[r2SCAN meta-GGA] Bi2PtZr6 [P-62m, no. 189]: formation energy from the elements = -0.61 eV per atom
[r²SCAN, for the best-conducting or the mean polarisation] OsScGe [P-62m, no. 189] (remark: above a zero of ε1 at 0.79 eV that is too damped to count): energy of the first plasmon for the polarisation of highest conductivity or averaged over polarisations = 19.69 eV